We ran DFT (r2SCAN) on the (0 0 1) facet of Zr2RhNi6 (C2/m, monoclinic) (6.0 Å thin film) and found that its E_surf is 2.39 J m-2.